DFT results

A Ti<sub>Al</sub> center in Al<sub>8</sub>SbAs<sub>7</sub> in #216 (ordered alloy, 16e Wyckoff site, 4-fold As coordination, average bond length 2.48 Å) was studied in HSE06, where its shortest Ti–As separation, defect charge +1 equals 2.49 Å, its distance of the Ti atom from the lattice site, charge +1 equals 0.04 Å, its shortest Ti–As separation, defect charge 0 equals 2.54 Å, its distance of the Ti atom from the lattice site, charge 0 equals 0.03 Å, its shortest Ti–As separation, defect charge -1 equals 2.58 Å and its distance of the Ti atom from the lattice site, charge -1 equals 0.01 Å.